We ran optB88-vdW//rev-vdW-DF2 on the surface reaction CH2NH_ads → CH2_ads + NH_ads over Rh(111) (remark: the same calculation in rev-vdW-DF2 missed its lab check) and found that its activation barrier from the adsorbed reactant is 1.34 eV and its energy of the transition state relative to the gas-phase reactant is -0.31 eV. When the reaction NH2* → NH* + H* on N-terminated ε-TaN(10-11) is calculated with rev-vdW-DF2 (remark: this method missed its lab check), the activation barrier from the adsorbed reactant is 1.00 eV. We ran r2SCAN+rVV10//rev-vdW-DF2 on the reaction Mo((CH3)3CN)2(N(CH3)2)2* → Mo((CH3)3CN)(N(CH3)2)2* + (CH3)3CN* on Mo(110) precovered with 3.4 N(CH3)2 per nm² (1.75 nm² cell) (remark: the same calculation in rev-vdW-DF2 missed its lab check on clean surfaces' barriers) and found that its activation barrier from the adsorbed reactant is 0.62 eV and its energy of the transition state relative to the gas-phase reactant is -0.07 eV. When NH2NH* dissociation to NHNH* + H* on the HfN(100) surface exposing both Hf and N is calculated with RPBE//rev-vdW-DF2 (remark: the program warned about an electronic state), the activation barrier from the adsorbed reactant is 1.09 eV. We ran optB88-vdW//rev-vdW-DF2 on the bond scission of adsorbed SiCl3CH3 that gives CH3* and SiCl3* on Si-terminated MoSi2(112) with the tetragonal crystal structure (remark: the same calculation in rev-vdW-DF2 missed its lab check; a lower path, on which other bonds change too, may exist) and found that its activation barrier from the adsorbed reactant is 1.71 eV and its energy of the transition state relative to the gas-phase reactant is 1.16 eV. We ran RPBE//rev-vdW-DF2 on the reaction Mo((CH3)3CN)2(NH)* → Mo((CH3)3CN)2* + NH* on Mo/N-terminated β-Mo2N(001) and found that its activation barrier from the adsorbed reactant is 1.12 eV. We ran optB88-vdW//rev-vdW-DF2 on the bond scission of adsorbed CH3N that gives CH3* and N* on ruthenium (10-15) (remark: the same calculation in rev-vdW-DF2 missed its lab check) and found that its activation barrier from the adsorbed reactant is 1.34 eV. When Cl loss from adsorbed SiCl2N(C(CH3)(NCH(CH3)2))(CH(CH3)2) to give SiClN(C(CH3)(NCH(CH3)2))(CH(CH3)2)* and Cl* on the Si termination of CoSi2(111) is calculated with RPBE//rev-vdW-DF2, the activation barrier from the adsorbed reactant is 0.44 eV. We ran RPBE//rev-vdW-DF2 on cleavage of hydrogen from surface-bound CH3NCCH2, with CH2CNCH2 and H both staying adsorbed, on RuAl(100) terminated by aluminum (remark: the barrier may be too low, as DFT didn't follow the whole path) and found that its activation barrier from the adsorbed reactant is 1.00 eV and its energy of the transition state relative to the gas-phase reactant is -0.61 eV. We ran optB88-vdW//rev-vdW-DF2 on the surface reaction Al(CH3)Cl_ads → AlCl_ads + CH3_ads over Ni(111) (remark: the same calculation in rev-vdW-DF2 missed its lab check) and found that its activation barrier from the adsorbed reactant is 0.40 eV. We ran RPBE//rev-vdW-DF2 on Ir(C2H4)* decomposition to Ir* + C2H4* on Ir(111) in the presence of 9.7 preadsorbed Zn per nm² (1.03 nm² cell) (remark: the surface itself rearranges; only an estimate, as no saddle converged) and found that its activation barrier from the adsorbed reactant is 1.63 eV and its reverse activation barrier from the separately adsorbed products is 0.23 eV. When CH3NH2* → CH3* + NH2* on the Ni/Si-terminated NiSi(010) surface (b < a < c) is calculated with RPBE//rev-vdW-DF2, the activation barrier from the adsorbed reactant is 2.00 eV and the energy of the transition state relative to the gas-phase reactant is 1.25 eV. We ran RPBE//rev-vdW-DF2 on the reaction Al(hfac)I* → AlI* + hfac* on Al-terminated θ-CuAl2(001) (hfac: hexafluoroacetylacetonate) (remark: the saddle has no imaginary mode on a rigid slab) and found that its activation barrier from the adsorbed reactant is 0.75 eV. When the reaction SiH3OCH(CH3)2* → CH3CH(CH3)O* + SiH3* on Si-terminated C54-TiSi2(111) is calculated with rev-vdW-DF2 (remark: this method missed its lab check; a lower path, on which other bonds change too, may exist; the barrier may be too low, as DFT didn't follow the whole path; DFT didn't follow the whole path), the activation barrier from the adsorbed reactant is 0.63 eV and the energy of the transition state relative to the gas-phase reactant is -0.08 eV. When CH3CH2CH* dissociation to CH3CH2C* + H* on the Al3Sc(111) surface exposing both Al and Sc is calculated with rev-vdW-DF2 (remark: this method missed its lab check), the activation barrier from the adsorbed reactant is 1.29 eV. When the reaction Mo(C6H6)* → Mo(cyclo[CCHCHCHCHCH])* + H* on Si-terminated Mo3Si(110) is calculated with rev-vdW-DF2 (remark: this method missed its lab check), the activation barrier from the adsorbed reactant is 1.67 eV.